First-principles data

| crystal | space group | case | functional | remark | result |
|---|---|---|---|---|---|
| diamond cubic Si | - | Ge in an interstitial position, net spin 0 μB at charge +2 and 1 μB at charge +1 | DD-r2SCAN | one charge is never the lowest (negative U); such barriers missed their lab check, and real ones can be far lower | classical hole capture barrier at charge +1 from the configuration coordinate diagram 0.16 eV |
| beta-Si3N4 | P63/m | interstitial Pt, net spin 0 μB at charge 0 and 1 μB at charge -1 | HISS | one charge is never the lowest (negative U); such barriers missed their lab check, and real ones can be far lower | ΔEb for electron capture, q = 0 (classical, from potential energy curves along the configuration coordinate) 0.07 eV; Eb (Marcus), electron capture, q = 0 0.07 eV |
| alpha-Al₂O₃ | - | substitutional Rh impurity at the Al site, net spin 1 μB at charge +1 and 0 μB at charge 0 | HISS | such barriers missed their lab check, and real ones can be far lower | classical hole capture barrier at charge 0 from the configuration coordinate diagram 0.24 eV; activation barrier for capture of a hole at charge 0, Marcus model 0.22 eV |
| monoclinic HfO₂ | P2₁/c, no. 14 | substitutional Sr impurity at the Hf site, net spin 0 μB at charge 0 and 1 μB at charge -1, in a metastable form at charge -1 | DFT-r2SCAN | one charge is never the lowest (negative U); the carrier changes its orbital on the way; one vibration describes it poorly; the host also self-traps holes; such barriers missed their lab check, and real ones can be far lower | classical hole capture barrier at charge -1 from the configuration coordinate diagram 1.18 eV |
| wurtzite GaN | - | substitutional K impurity at the Ga site, net spin 2 μB at charge 0 and 1 μB at charge -1 | HISS | the spin is unsure; from an extrapolated curve; such barriers missed their lab check, and real ones can be far lower | ΔEb for electron capture, q = 0 (classical, from potential energy curves along the configuration coordinate) 1.00 eV; classical hole capture barrier at charge -1 from the configuration coordinate diagram 0.28 eV |
| quartz (SiO₂) | P3₂21, no. 154 | oxygen–silicon divacancy, net spin 1 μB at charge +1 and 0 μB at charge 0 | DD-r2SCAN | one charge is never the lowest (negative U); from an extrapolated curve; such barriers missed their lab check, and real ones can be far lower | classical hole capture barrier at charge 0 from the configuration coordinate diagram 0.09 eV |
| ordered Hf₀.₅Zr₀.₅O₂ | Pc, no. 7 | substitutional W impurity at the Hf site, net spin 1 μB at charge -3 and 0 μB at charge -4 | DFT-r2SCAN | a lower electronic state was found; one charge would lose its carrier to a band; such barriers missed their lab check, and real ones can be far lower | ΔEb for electron capture, q = -3 (classical, from potential energy curves along the configuration coordinate) 0.33 eV; Eb (Marcus), electron capture, q = -3 0.27 eV |
| InGaZnO4 | P2/m | Si on Ga's site next to a vacancy of O, with its cations ordered, on the O site with 1 Ga + 3 In neighbours at a mean 2.15 Å, net spin 1 μB at charge +2 and 0 μB at charge +1, in a metastable form at charge +1 | HISS | one charge is never the lowest (negative U); the pair isn't bound at some charges; such barriers missed their lab check, and real ones can be far lower | ΔEb for electron capture, q = +2 (classical, from potential energy curves along the configuration coordinate) 0.01 eV; Eb (Marcus), electron capture, q = +2 0.02 eV; classical hole capture barrier at charge +1 from the configuration coordinate diagram 1.10 eV; activation barrier for capture of a hole at charge +1, Marcus model 1.38 eV |
| 4H-SiC | - | substitutional Mo impurity at the Si site, on the quasi-cubic site of Si, net spin 1 μB at charge +1 and 2 μB at charge 0 | DFT-r2SCAN | such barriers missed their lab check, and real ones can be far lower | ΔEb for electron capture, q = +1 (classical, from potential energy curves along the configuration coordinate) 1.90 eV; Eb (Marcus), electron capture, q = +1 1.65 eV; activation barrier for capture of a hole at charge 0, Marcus model 0.27 eV |